{"formula": "platinum", "sg": "Fm-3m", "case": "Fe substituting for Pt at the (111) coherent twin boundary", "xc": "r2SCAN", "remark": "this method missed its lab check", "change in the fault energy per 1% of sites (estimated for a dilute random solution) [mJ/m²]": -1.3}